First-principles data

CNH(a) → CN(a) + H(a) on Ti<sub>5</sub>Si<sub>3</sub>(0001)-Si/Ti was studied in harmonic transition-state theory on optB88-vdW//rev-vdW-DF2 (remark: the same calculation in rev-vdW-DF2 missed its lab check on barriers; the program warned about an electronic state), where its lg(k<sub>fwd</sub>/s⁻¹) at 200 °C equals 4.3, its lg(k<sub>fwd</sub>/s⁻¹) at 300 °C equals 6.0, its lg(k<sub>fwd</sub>/s⁻¹) at 400 °C equals 7.1 and its 300 °C reverse rate constant per site at unit coverages, log10(k/s⁻¹) equals -5.7.
Within harmonic transition-state theory on rev-vdW-DF2, the reaction MoO2Br2* + Si* → MoO2Br* + SiBr* on Si-terminated hexagonal MoSi2(10-11) (remark: this method missed its lab check on barriers) is found to have a log10 of the forward rate constant in s⁻¹ at 200 °C, per site at unit coverages of 3.7, a log10 of the forward rate constant in s⁻¹ at 300 °C, per site at unit coverages of 5.3, a log10 of the forward rate constant in s⁻¹ at 400 °C, per site at unit coverages of 6.3 and a 300 °C reverse rate constant per site at unit coverages, log10(k/s⁻¹) of 2.6.
CH<sub>3</sub>NC(CH<sub>2</sub>)NCH<sub>2</sub>(ads) → CH<sub>3</sub>NCCH<sub>2</sub>(ads) + CH<sub>2</sub>N(ads) on NiSi<sub>2</sub>(111) with Si termination was studied in harmonic transition-state theory on rev-vdW-DF2 (remark: this method missed its lab check on barriers), where its lg(k<sub>fwd</sub>/s⁻¹) at 200 °C equals 4.5, its lg(k<sub>fwd</sub>/s⁻¹) at 300 °C equals 6.3, its lg(k<sub>fwd</sub>/s⁻¹) at 400 °C equals 7.5 and its 300 °C reverse rate constant per site at unit coverages, log10(k/s⁻¹) equals 7.4.
SiH<sub>3</sub>SiH<sub>2</sub>SiH<sub>2</sub> dissociation into SiH<sub>3</sub>SiH<sub>2</sub> and SiH<sub>2</sub> on the Si-terminated (011) surface of PtSi (lattice axes b < a < c) was studied in harmonic transition-state theory on r²SCAN+rVV10//rev-vdW-DF2 (remark: the same calculation in rev-vdW-DF2 missed its lab check on barriers), where its lg(k<sub>fwd</sub>/s⁻¹) at 200 °C equals 5.5, its lg(k<sub>fwd</sub>/s⁻¹) at 300 °C equals 6.7, its lg(k<sub>fwd</sub>/s⁻¹) at 400 °C equals 7.6 and its 300 °C reverse rate constant per site at unit coverages, log10(k/s⁻¹) equals 2.1.
Within harmonic transition-state theory on r²SCAN+rVV10//rev-vdW-DF2, the reaction cyclo[C(CH2CH3)CH2CH2CHCHCH]* → cyclo[C(CH2CH3)CH2CHCHCHCH]* + H* on Ru(10-11) (remark: the same calculation in rev-vdW-DF2 missed its lab check on barriers) is found to have a lg(k<sub>fwd</sub>/s⁻¹) at 200 °C of 13.0, a lg(k<sub>fwd</sub>/s⁻¹) at 300 °C of 13.1, a lg(k<sub>fwd</sub>/s⁻¹) at 400 °C of 13.1, a 300 °C reverse rate constant per site at unit coverages, log10(k/s⁻¹) of 5.8 and a log₁₀ of the surface reaction probability per collision from the gas phase at 300 °C of 0.0.
the reaction Mo(NH3)Br* → Mo(NH3)* + Br* on Mo/N-terminated β-Mo2N(001) was studied in harmonic transition-state theory on optB88-vdW//rev-vdW-DF2 (remark: the same calculation in rev-vdW-DF2 missed its lab check on barriers), where its lg(k<sub>fwd</sub>/s⁻¹) at 200 °C equals 11.4, its lg(k<sub>fwd</sub>/s⁻¹) at 300 °C equals 11.6, its lg(k<sub>fwd</sub>/s⁻¹) at 400 °C equals 11.8 and its 300 °C reverse rate constant per site at unit coverages, log10(k/s⁻¹) equals 11.2.
scission of surface-bound AlH(CH<sub>3</sub>)<sub>2</sub> into surface-bound AlH(CH<sub>3</sub>) and CH<sub>3</sub> on the Al/Ir termination of IrAl(110) was studied in harmonic transition-state theory on RPBE//rev-vdW-DF2 (remark: a bond is so stretched that an adsorbate may be little more than its pieces; it probably has a faster way to split), where its lg(k<sub>fwd</sub>/s⁻¹) at 200 °C equals 6.5, its lg(k<sub>fwd</sub>/s⁻¹) at 300 °C equals 7.4, its lg(k<sub>fwd</sub>/s⁻¹) at 400 °C equals 8.1 and its 300 °C reverse rate constant per site at unit coverages, log10(k/s⁻¹) equals 4.4.
Within harmonic transition-state theory on r²SCAN+rVV10//rev-vdW-DF2, the reaction AlH3I* → AlH2I* + H* on Al-terminated θ-CuAl2(001) (remark: the same calculation in rev-vdW-DF2 missed its lab check on barriers) is found to have a lg(k<sub>fwd</sub>/s⁻¹) at 200 °C of 6.6, a lg(k<sub>fwd</sub>/s⁻¹) at 300 °C of 7.8, a lg(k<sub>fwd</sub>/s⁻¹) at 400 °C of 8.7 and a 300 °C reverse rate constant per site at unit coverages, log10(k/s⁻¹) of 11.3.
the surface reaction CH<sub>3</sub>CH<sub>2</sub>CH<sub>2</sub>CH<sub>3</sub>_ads → CH<sub>3</sub>CH<sub>2</sub>CH<sub>2</sub>CH<sub>2</sub>_ads + H_ads on NiSi(010) terminated by both Ni and Si atoms (axis convention b < a < c) was studied in harmonic transition-state theory on r²SCAN+rVV10//rev-vdW-DF2 (remark: the same calculation in rev-vdW-DF2 missed its lab check on barriers), where its lg(k<sub>fwd</sub>/s⁻¹) at 200 °C equals 0.8, its lg(k<sub>fwd</sub>/s⁻¹) at 300 °C equals 2.6, its lg(k<sub>fwd</sub>/s⁻¹) at 400 °C equals 4.0, its 300 °C reverse rate constant per site at unit coverages, log10(k/s⁻¹) equals -4.0 and its log₁₀ of the surface reaction probability per collision from the gas phase at 300 °C equals -9.2.
Within harmonic transition-state theory on r²SCAN+rVV10//rev-vdW-DF2, CH<sub>3</sub>C(O)NC* + O* → CH<sub>2</sub>C(O)NC* + OH* on Ni(111) (remark: the same calculation in rev-vdW-DF2 missed its lab check on barriers) is found to have a log10 of the forward rate constant in s⁻¹ at 200 °C, per site at unit coverages of 1.6, a log10 of the forward rate constant in s⁻¹ at 300 °C, per site at unit coverages of 3.4, a log10 of the forward rate constant in s⁻¹ at 400 °C, per site at unit coverages of 4.7 and a 300 °C reverse rate constant per site at unit coverages, log10(k/s⁻¹) of 8.9.
Within harmonic transition-state theory on RPBE//rev-vdW-DF2, the breakup of surface-bound SiBrI<sub>2</sub> into surface-bound SiI<sub>2</sub> and Br fragments on (021)-oriented, Si-terminated C49 TiSi<sub>2</sub> (crystal axes chosen so that a < c < b) (remark: the surface itself rearranges; an adsorbate has partly split; the barrier may be far too high, as the path may not begin at the reactant's lowest pose; an earlier saddle may be higher) is found to have a lg(k<sub>fwd</sub>/s⁻¹) at 200 °C of 10.4, a lg(k<sub>fwd</sub>/s⁻¹) at 300 °C of 10.8 and a lg(k<sub>fwd</sub>/s⁻¹) at 400 °C of 11.1.
Within harmonic transition-state theory on RPBE//rev-vdW-DF2, the reaction Al(iPr-amd)(CH3)2* → Al(CH3)2* + iPr-amd* on Cu(111) (iPr-amd: N,N'-diisopropylacetamidinate) (remark: the reactant is unbound in this method, so this means little) is found to have a lg(k<sub>fwd</sub>/s⁻¹) at 200 °C of -7.1, a lg(k<sub>fwd</sub>/s⁻¹) at 300 °C of -3.9 and a lg(k<sub>fwd</sub>/s⁻¹) at 400 °C of -1.6.
Within harmonic transition-state theory on r²SCAN+rVV10//rev-vdW-DF2, the reaction IrCp(CO)2* + O* → IrCp(CO)* + CO2* on Ir(211) (remark: the same calculation in rev-vdW-DF2 missed its lab check on barriers; a pose with a barely broken bond is lower; a lower path, on which other bonds change too, may exist; only an estimate, as no saddle converged) is found to have a log10 of the forward rate constant in s⁻¹ at 200 °C, per site at unit coverages of -8.3, a log10 of the forward rate constant in s⁻¹ at 300 °C, per site at unit coverages of -4.7 and a log10 of the forward rate constant in s⁻¹ at 400 °C, per site at unit coverages of -2.1.
Within harmonic transition-state theory on rev-vdW-DF2, the reaction C2H4* → CH2CH* + H* on Pt(111) (remark: this method missed its lab check on barriers) is found to have a lg(k<sub>fwd</sub>/s⁻¹) at 200 °C of 6.5, a lg(k<sub>fwd</sub>/s⁻¹) at 300 °C of 7.6, a lg(k<sub>fwd</sub>/s⁻¹) at 400 °C of 8.4, a 300 °C reverse rate constant per site at unit coverages, log10(k/s⁻¹) of 6.9 and a log₁₀ of the surface reaction probability per collision from the gas phase at 300 °C of 0.0.
the reaction Al(CH3CH(CH2)CH3)(N(CH3)2)* → Al(CH3CH(CH2)CH3)* + N(CH3)2* on Al-terminated γ-TiAl(110) was studied in harmonic transition-state theory on r²SCAN+rVV10//rev-vdW-DF2 (remark: the same calculation in rev-vdW-DF2 missed its lab check on barriers; the slab's lower magnetic state isn't used), where its lg(k<sub>fwd</sub>/s⁻¹) at 200 °C equals 4.6, its lg(k<sub>fwd</sub>/s⁻¹) at 300 °C equals 6.1, its lg(k<sub>fwd</sub>/s⁻¹) at 400 °C equals 7.2 and its 300 °C reverse rate constant per site at unit coverages, log10(k/s⁻¹) equals 8.1.
CH<sub>3</sub>I* → CH<sub>3</sub>* + I* on the Al-terminated Al<sub>3</sub>Ta(110) surface was studied in harmonic transition-state theory on RPBE//rev-vdW-DF2, where its lg(k<sub>fwd</sub>/s⁻¹) at 200 °C equals 6.0, its lg(k<sub>fwd</sub>/s⁻¹) at 300 °C equals 7.2, its lg(k<sub>fwd</sub>/s⁻¹) at 400 °C equals 8.0, its 300 °C reverse rate constant per site at unit coverages, log10(k/s⁻¹) equals -7.1 and its log₁₀ of the surface reaction probability per collision from the gas phase at 300 °C equals -7.8.
decomposition of adsorbed CHC to adsorbed CH and adsorbed atomic carbon on the Co(0001) surface was studied in harmonic transition-state theory on rev-vdW-DF2 (remark: this method missed its lab check on barriers), where its lg(k<sub>fwd</sub>/s⁻¹) at 200 °C equals -1.0, its lg(k<sub>fwd</sub>/s⁻¹) at 300 °C equals 1.4, its lg(k<sub>fwd</sub>/s⁻¹) at 400 °C equals 3.1 and its 300 °C reverse rate constant per site at unit coverages, log10(k/s⁻¹) equals 5.5.
TiCl<sub>3</sub>* → TiCl<sub>2</sub>* + Cl* on the Al-terminated Al<sub>3</sub>Ti(110) surface was studied in harmonic transition-state theory on r²SCAN+rVV10//rev-vdW-DF2 (remark: the same calculation in rev-vdW-DF2 missed its lab check on barriers; may include the slab's own magnetism), where its lg(k<sub>fwd</sub>/s⁻¹) at 200 °C equals 8.9, its lg(k<sub>fwd</sub>/s⁻¹) at 300 °C equals 9.6, its lg(k<sub>fwd</sub>/s⁻¹) at 400 °C equals 10.1 and its 300 °C reverse rate constant per site at unit coverages, log10(k/s⁻¹) equals 11.6.
Within harmonic transition-state theory on rev-vdW-DF2, the surface reaction MoI_ad → Mo_ad + I_ad on Si/Mo(110) (Si precoverage 14.3 atoms nm⁻²) (slab cell with a surface area of 1.12 nm²) (remark: this method missed its lab check on clean surfaces' barriers; the surface itself rearranges; an adsorbed state may be short-lived; the layer rearranges into a higher form than its reference, and a lower one may exist) is found to have a lg(k<sub>fwd</sub>/s⁻¹) at 200 °C of 9.5, a lg(k<sub>fwd</sub>/s⁻¹) at 300 °C of 10.2 and a lg(k<sub>fwd</sub>/s⁻¹) at 400 °C of 10.7.
Within harmonic transition-state theory on optB88-vdW//rev-vdW-DF2, CCCCC(a) → CCCC(a) + C(a), CoSi<sub>2</sub>(111), Si termination (remark: the same calculation in rev-vdW-DF2 missed its lab check on barriers; the surface itself rearranges; the barrier may be far too high, as the path may not begin at the reactant's lowest pose) is found to have a lg(k<sub>fwd</sub>/s⁻¹) at 200 °C of -2.9, a lg(k<sub>fwd</sub>/s⁻¹) at 300 °C of -0.1, a lg(k<sub>fwd</sub>/s⁻¹) at 400 °C of 1.9 and a 300 °C reverse rate constant per site at unit coverages, log10(k/s⁻¹) of 9.5.
Nb(CH<sub>3</sub>)Cl* → Nb(CH<sub>3</sub>)* + Cl* on the Si-terminated NbSi<sub>2</sub>(10-12) surface was studied in harmonic transition-state theory on optB88-vdW//rev-vdW-DF2 (remark: the same calculation in rev-vdW-DF2 missed its lab check on barriers), where its lg(k<sub>fwd</sub>/s⁻¹) at 200 °C equals 6.3, its lg(k<sub>fwd</sub>/s⁻¹) at 300 °C equals 7.6, its lg(k<sub>fwd</sub>/s⁻¹) at 400 °C equals 8.6 and its 300 °C reverse rate constant per site at unit coverages, log10(k/s⁻¹) equals 9.2.
Within harmonic transition-state theory on rev-vdW-DF2, the reaction Rh(CH2CHCHCH2)* → Rh(CH2CHCCH2)* + H* on Rh(111) (remark: this method missed its lab check on barriers) is found to have a lg(k<sub>fwd</sub>/s⁻¹) at 200 °C of 7.8, a lg(k<sub>fwd</sub>/s⁻¹) at 300 °C of 8.6, a lg(k<sub>fwd</sub>/s⁻¹) at 400 °C of 9.2 and a 300 °C reverse rate constant per site at unit coverages, log10(k/s⁻¹) of 6.5.
NH<sub>3</sub>* + Br* -> NH<sub>2</sub>* + HBr* on Al/Sc-terminated Al<sub>3</sub>Sc (111) was studied in harmonic transition-state theory on optB88-vdW//rev-vdW-DF2 (remark: the same calculation in rev-vdW-DF2 missed its lab check on barriers), where its log10 of the forward rate constant in s⁻¹ at 200 °C, per site at unit coverages equals -3.7, its log10 of the forward rate constant in s⁻¹ at 300 °C, per site at unit coverages equals -1.0, its log10 of the forward rate constant in s⁻¹ at 400 °C, per site at unit coverages equals 0.9 and its 300 °C reverse rate constant per site at unit coverages, log10(k/s⁻¹) equals 10.7.
Within harmonic transition-state theory on r²SCAN+rVV10//rev-vdW-DF2, the reaction Sc(acac)3* → Sc(acac)2* + acac* on Sc/Si-terminated ScSi(010) (axes c < a < b) (acac: acetylacetonate) (remark: the same calculation in rev-vdW-DF2 missed its lab check on barriers; the program warned about an electronic state) is found to have a lg(k<sub>fwd</sub>/s⁻¹) at 200 °C of 3.1, a lg(k<sub>fwd</sub>/s⁻¹) at 300 °C of 5.0, a lg(k<sub>fwd</sub>/s⁻¹) at 400 °C of 6.4, a 300 °C reverse rate constant per site at unit coverages, log10(k/s⁻¹) of -2.2 and a log₁₀ of the surface reaction probability per collision from the gas phase at 300 °C of 0.0.